Computed values

PdPtHg2 (I4/mmm) by DFT-r2SCAN → volume 18 Å³/atom
cubic Dy2LiRh (Fm-3m) by DFT-PBEsol → formation energy -0.5 eV/atom
Ca3Zn4ON4 (R-3m) by DFT-r2SCAN → net magnetic moment 0.0 μB/atom
InAl3P4 (Pmn21), (110) surface by DFT-r2SCAN → surface energy 0.9 J/m2
orthorhombic O4PtV (Cmmm) by r2SCAN+U → shear modulus 113 GPa, Young's modulus 296 GPa
hexagonal PRuTi (P-62m) by r2SCAN+rVV10 → shear modulus 113 GPa, Young's modulus 293 GPa
hexagonal BiGaO5Y2 (P-6m2) by DFT-r2SCAN → calculated band gap 0.0 eV
SrSn2Sb2 (R-3m) by rev-vdW-DF2 → formation energy -0.5 eV/atom